{"compound": "the reaction Zn(C2H5)(hfac)* → Zn(hfac)* + C2H5* on Ru(0001)", "system": "hfac: hexafluoroacetylacetonate", "method": "harmonic transition-state theory on r2SCAN+rVV10//rev-vdW-DF2", "remark": "the same calculation in rev-vdW-DF2 missed its lab check on barriers; no saddle, as the path falls straight to the products", "log10(kf/s⁻¹) at 200 °C": 11.0, "log10(kf/s⁻¹) at 300 °C": 11.0, "log10(kf/s⁻¹) at 400 °C": 11.1, "log10 of the reverse reaction rate per site in s⁻¹ at unit coverages and 300 °C": 8.1, "log10 of the reactive sticking coefficient at 300 °C": 0.0}
{"compound": "reaction Cu(acac)* → Cu(CH3C(O)CHC(CH2)O)* + H* on Cu(111)", "system": "acac: acetylacetonate", "method": "harmonic transition-state theory on r2SCAN+rVV10//rev-vdW-DF2", "remark": "the same calculation in rev-vdW-DF2 missed its lab check on barriers", "log10(kf/s⁻¹) at 200 °C": 2.1, "log10(kf/s⁻¹) at 300 °C": 3.8, "log10(kf/s⁻¹) at 400 °C": 5.1, "log10 of the reverse reaction rate per site in s⁻¹ at unit coverages and 300 °C": 6.5}